rev-vdW-DF2 run on CH3NC(CH2)N* → CH3NC(CH)N* + H* on Al/Cu-terminated θ-CuAl2(101) (remark: this method missed its lab check) finished: activation barrier from the adsorbed reactant = 1.04 eV
HSE06 on r2SCAN+rVV10 geometries run on rock-salt CaO with 4 Zn for Ca in 16 formula units, one quasi-random cell, stress-free, space group P1 (remark: not checked against measurements; functionals give different space groups) finished: calculated band gap = 4.69 eV
rev-vdW-DF2 run on SiH4* → SiH3* + H* on Rh(211) precovered with 5.6 Cl/nm², A = 1.07 nm² (remark: this method missed its lab check on clean surfaces' barriers; an adsorbed state may be short-lived; no saddle, as the path falls straight to the products; the top lies below the separated reactants or products) finished: energy of the proposed path's top above the separately adsorbed products = 2.23 eV
HISS run on bixbyite In2O3 (Ia-3), Sn on In's site next to a vacancy of O, on the In site with 6 O neighbours at a mean 2.19 Å, net spin 0 μB at charge +3 and 1 μB at charge +2 (remark: one charge is never the lowest (negative U); the pair isn't bound at some charges) finished: mass-weighted displacement ΔQ between the charge states (+3/+2) = 2.59 amu^½ Å, largest displacement of an atom between the charge states (+3/+2) = 0.18 Å
HSE06 run on O vacancy with added H near the interface of orthorhombic HfO2(100) on amorphous SiO2, 0.3 Å from interface 1, on the orthorhombic HfO2 side (remark: one site in one model; the passivant doesn't stay bonded at the defect; its depth differs with its charge) finished: net spin moment (charge state +3) = 0.00 μB, length of the H atom's shortest bond, to O (charge state +3) = 0.965 Å, intrinsic atomic orbital (IAO) charge of the H atom (charge state +3) = 0.42 e
PBEsol at r2SCAN's lattice run on HfZrO4 (hafnium zirconate) (Pc, no. 7), silicon–tantalum complex (Si_Hf–Ta_Hf), polar orthorhombic phase, Hf and Zr in alternate (001) planes, charge -1, C1 symmetry, atom: the defect's Si, with 3 O as neighbours finished: single-atom (Einstein) wavenumber (stiffest axis, with all other atoms held) = 411 cm-1
HSE06 on r2SCAN+rVV10 geometries run on zinc blende Al0.67Sc0.33N with Mg on 4.17% of the cation sites and Si on 4.17% of the cation sites, stress-free, one quasi-random Al28Sc16Si2Mg2N48 cell (remark: not checked against measurements) finished: highest filled level relative to the wurtzite phase's (aligned at the anions) = 0.15 eV, lowest empty level relative to the wurtzite phase's (aligned at the anions) = -0.58 eV
transition-state theory on r2SCAN+rVV10 run on BPSG (Si28B6P4O75 model, Si:B:P = 14:3:2), reaction B-O + CH3OH → B-OCH3 + H-O of one molecule with one B-O bond, one typical scissile bond of 1.36 Å, first coordination shell of the attacked B: 3 O, of the leaving O: 1 B and 1 Si subtending 124° (remark: not checked against measurements; the glass is a bond-switching model; may be several orders of magnitude too high; no tunnelling or back reaction) finished: log10 of the rate constant in s⁻¹ (once the molecule is beside the bond, 25 °C) = -19.5, log10 of the rate per bond in s⁻¹ (in equilibrium with the gas at 1 bar, 25 °C) = -19.5
HSE06 run on (100)-oriented orthorhombic Hf0.5Zr0.5O2 on amorphous SiO2, Hf atom (bonded to 5 O at 1.97 to 2.09 Å; 3.8 Å from the defect's centre; 1.5 Å into the orthorhombic Hf0.5Zr0.5O2 from the interface) at an O vacancy with added N (charge +5; 1.0 Å into the amorphous SiO2 from the interface) in a stack (remark: one small model of the interface; the alloy is an ordered stand-in; includes a wider rearrangement of the stack; atoms move off their sites; the passivant doesn't stay bonded at the defect) finished: intrinsic-atomic-orbital (IAO) charge of Hf (ground state) = 1.57 e
HSE06//r2SCAN+rVV10 run on hydroxylated MgO(111), with 13.1 bridging OH per nm², after adsorbing 6.6 HCl per nm², removal of one surface atom as MgCl2(g), 0.92 nm² cell (remark: not checked against measurements; a rebuilt layer, which a real surface needn't reach; an upper bound) finished: removal energy (at the easiest site found, with any ligands taken from the surface) = 2.38 eV
r2SCAN+rVV10 run on a shorted capacitor of polar (Pca21) HfO2 (111) between Ru(0001) electrodes, 6 cation planes thick, hcp Ru strained to fit the film, abrupt single-domain model, polarization counted from cubic fluorite, with 1/2 H added for each outermost cation at its top interface, polarized away from the top interface, at the interface that the polarization points away from (remark: not checked against measurements) finished: distance from the film's outermost cations to the electrode's first plane = 3.05 Å, buckling of the electrode's first plane = 0.15 Å, Bader charge of the nearer half of the electrode = 2.37 e/nm², mean Bader charge of the film's outermost H = -0.31 e, mean Bader charge of the film's outermost O = -1.24 e, greatest height of the film's H beyond its outermost cations = 1.62 Å
transition-state theory on HSE06-D3(BJ)//r2SCAN+rVV10 run on β-phase Si3N4(0001) at coverages of 6.0 OH nm⁻² and 6.0 NH nm⁻², reaction O-H* + WF6 → O-WF5* + HF (first ligand exchange), simulation cell of area 1.50 nm² (remark: r2SCAN+rVV10 missed its lab check on barriers; a lower path may exist; other bonds change too) finished: log10 of the rate constant of crossing the barrier in s⁻¹ (from the adsorbed state, 100 °C) = -1.3, log10 of the rate constant of crossing the barrier in s⁻¹ (from the adsorbed state, 200 °C) = 1.7, log10 of the rate constant of crossing the barrier in s⁻¹ (from the adsorbed state, 300 °C) = 3.7, log10 of the rate constant of crossing the barrier in s⁻¹ (from the adsorbed state, 400 °C) = 5.1
r2SCAN on r2SCAN+rVV10 geometries run on (111) surface of platinum with 25% of its fcc hollows occupied by oxygen in a 2×2 superstructure, surface O atom (bonded to H and Pt; 0.9 Å above the adsorbate-free surface's top heavy atom) beside the adsorbed product of the step Ru(dmbd)(CO)3 → C9H9O3Ru* + H* (Ru(dmbd)(CO)3 dissociates at a C-H bond of one of the diene's methyls; dmbd = 2,3-dimethylbutadiene), adsorbate coverage of 0.94 per nm² (remark: the program warned about the relaxation's electronic state; the product may have lower forms) finished: Bader charge of O (ground state) = -1.01 e, Bader charge of O (with the core hole, counting its charge) = -0.77 e
binary-encounter-Bethe (BEB) theory on G0W0 levels//ωB97X-D3(BJ) run on gaseous Te(iPr)F, name: fluoro(isopropyl)tellurium (remark: not checked against measurements) finished: total electron-impact ionization cross section at 10 eV = 0.526 Å², total electron-impact ionization cross section at 12 eV = 1.26 Å², total electron-impact ionization cross section at 15 eV = 2.67 Å², total electron-impact ionization cross section at 20 eV = 5.86 Å², total electron-impact ionization cross section at 30 eV = 10.5 Å², total electron-impact ionization cross section at 50 eV = 14.1 Å²
r2SCAN run on amorphous mixed oxide of indium, gallium and zinc in the atomic proportions 3:1:1, 11 O atoms (those within 4 Å of the defect) at an O vacancy (charge 0; the missing O was bonded to 4 In; nearest metals In at 1.9 Å, In at 2.3 Å, In at 2.6 Å, In at 2.6 Å and In at 2.8 Å) (remark: not checked against measurements; a learned potential made the glass; it may ionize in a larger cell) finished: mean initial-state O 1s binding-energy shift (relative to the same atoms without the defect) = 0.07 eV
r2SCAN run on amorphous mixed oxide of indium, gallium and zinc in the atomic proportions 1:1:2, Zn atom (bonded to 4 O and 1 H; to 4 O without the defect; 2.08 Å from the defect) at an O vacancy with one H 3.7 Å away (charge -1; as H on metal; the missing O was bonded to 2 Ga and 1 Zn; the metals nearest to the vacant site are Zn at 1.4 Å, In at 1.9 Å, Zn at 2.3 Å, Ga at 3.0 Å and Zn at 3.3 Å) (remark: such values missed their lab check; a learned potential made the glass; metals trap two of the electrons, and in HSE06 such forms are almost never as stable as charge +1) finished: quadrupole coupling C_Q of ⁶⁷Zn = -12.9 MHz, field-gradient asymmetry η = 0.27
DLPNO-CCSD(T)/CBS//B3LYP-D4 plus ωB97M-V/SMD solvation run on aqueous Si-C bond cleavage of SiF3-CH=CH2 by HF2⁻ (cluster model of an as-deposited or plasma-treated low-k film), 3 additional explicit water molecules, 1 M etchant, associative mechanism (remark: this method missed its lab check) finished: Gibbs energy barrier at 25 °C (largest rise from the reactants or any minimum reached first) = 93.9 kJ/mol, log10 of the Eyring rate per bond in s⁻¹ (25 °C, 1 mol/L of etchant) = -3.7
HSE06 run on an O vacancy with added 2 H near the interface of amorphous Al2O3 on ZnO(11-20), 0.5 Å into the ZnO from interface 1 (remark: one site in one model; a metastable level; the passivant doesn't stay bonded at the defect; a nearby site is lower; a lower state of another sort isn't counted; this method missed its lab check) finished: transition level above valence band of ZnO (+4/+3) = 1.97 eV
DD-RSH-CAM + a hydrogenic model with r2SCAN's band mass run on tetragonal MgZnSe2 (P-4m2, no. 115), lithium interstitial (Li_i), ordered phase of the alloy (remark: a lower state may be missing; this method missed its lab check) finished: transition level above valence band (+1/0) = 3.71 eV, transition level below conduction band (+1/0) = 0.04 eV
r2SCAN with half a core hole run on amorphous In-Ga-O with In:Ga = 2:1, O atom (of a hydroxyl; neighbours In at 2.18 Å (which has 6 O), Ga at 2.24 Å (6 O), In at 2.25 Å (6 O); H at 0.979 Å; 0.98 Å from the defect) at interstitial H (charge +1; as a hydroxyl; nearest metals Ga at 2.6 Å, In at 2.7 Å, In at 2.8 Å, In at 2.8 Å and Ga at 3.1 Å) (remark: such values missed their lab check; a learned potential made the glass) finished: shift of the onset of the O K-edge absorption (relative to the same atom without the defect) = 2.47 eV, shift of the centroid of the O K-edge absorption (relative to the same atom without the defect) = 1.27 eV
CCSD(T) with a fixed core hole on r2SCAN+rVV10 geometries run on gaseous 2-butyne, C atom (bonded to 3 H and C; one of 2 alike), isolated, in vacuum finished: core-level C 1s binding-energy shift (relative to C bonded to 4 H in gaseous CH4) = 0.57 eV
binary-encounter-Bethe (BEB) theory on G0W0 levels//ωB97X-D3(BJ) run on gaseous IrH3, name: iridium trihydride (remark: not checked against measurements) finished: peak total electron-impact ionization cross section = 9.22 Å², electron energy at the peak of the ionization cross section = 66 eV
ωB97X-D3(BJ) run on SiH3N(CH3)2 + CH3SH → SiH3SCH3 + HN(CH3)2 (gas-phase protonolysis) finished: activation entropy at 298 K and 1 bar (from separated reactants, singlet path) = -168.1 J/(mol K), zero-point contribution to the activation enthalpy (from separated reactants, singlet path) = 3.0 kJ/mol
LAK with a full core hole on r2SCAN geometries run on amorphous mixed oxide of indium, gallium and zinc in the atomic proportions 5:1:3, O atom (of a hydroxyl; neighbours Zn at 2.02 Å (which has 4 O), Zn at 2.03 Å (4 O), Zn at 2.08 Å (4 O); H at 0.997 Å; 1.0 Å from the defect) at interstitial H (charge +1; as a hydroxyl; nearest metals Zn at 2.3 Å, Zn at 2.4 Å, Zn at 2.6 Å, In at 2.8 Å and Zn at 3.0 Å) (remark: such values missed their lab check; a learned potential made the glass) finished: shift of the onset of the O K-edge absorption (relative to the same atom without the defect) = 2.25 eV, shift of the centroid of the O K-edge absorption (relative to the same atom without the defect) = 1.03 eV